r²SCAN molecular dynamics gives one impact of a neutral 15 eV Ar atom on rearranged form of amorphous SiO2 with F (incident along the normal, on a line that passes 0.56 Å from F 1.4 Å below the top and 0.92 Å from Si 2.3 Å below the top, slab at 0 K, depths below the host's highest atom, negative above it) (remark: the total energy wasn't well conserved; one trajectory, not a mean; a learned potential made the glass) a ΔPE at 72.4 fs of 9.14 eV, a ΔPE at 98.1 fs of 7.24 eV, a ΔPE at 218.1 fs of 8.25 eV, a ΔPE at 344.1 fs of 4.80 eV, a ΔPE at 470.1 fs of 4.53 eV and a ΔPE at 596.1 fs of 3.08 eV.
r²SCAN molecular dynamics gives one impact of a neutral 25 eV H atom on clean m-HfO$_2$($\bar{1}$11) (incidence: normal, impact parameters: 0.80 Å (O, 1.2 Å deep) and 1.59 Å (Hf, 1.2 Å deep), slab temperature: 0 K, depth origin: topmost host atom, positive downward) (remark: one trajectory, not a mean) a ΔPE at 31.6 fs of 0.77 eV and a ΔPE at 71.7 fs of 0.42 eV.
r²SCAN molecular dynamics predicts that one impact of a neutral 6.8 eV Xe atom on bare (111) face of Pt (θ$_i$ = 45° from the normal, impact parameters b$_1$ = 1.09 Å and b$_2$ = 1.00 Å (both top-layer Pt), T$_s$ = 0 K, depth = 0 at the topmost host atom, negative above) (remark: one trajectory, not a mean) has a ΔPE at 1.3 fs of -0.06 eV, a ΔPE at 24 fs of -0.10 eV, a ΔPE at 44.4 fs of -0.11 eV, a ΔPE at 64.9 fs of 0.01 eV, a ΔPE at 85.7 fs of 0.44 eV and a ΔPE at 107.9 fs of 2.10 eV.
r²SCAN molecular dynamics gives the recoil ejection of O from the surface of bare α-Al2O3(0001) (outward normal impulse on the oxygen atom, bound to the surface via 3 aluminum neighbors and recessed 0.14 Å from the highest atom, recoil energy 14.14 eV, one trajectory in a 1.37 nm² cell at 0 K) a ΔPE at 4.19 fs of 1.26 eV, a ΔPE at 8.7 fs of 3.61 eV, a ΔPE at 12.9 fs of 5.50 eV, a ΔPE at 18.65 fs of 6.88 eV, a ΔPE at 25.05 fs of 7.58 eV and a ΔPE at 32 fs of 8.09 eV.